Computed values

Compound  Space group  Case  Theory  Remark  Band gap calculated with the PBEsol functional [eV]
Ir2Si  Pnma  compare: mixture  PBEsol  -  0.00
NdNi4In  F-43m  compare: mixture  PBEsol  4f levels left out  0.00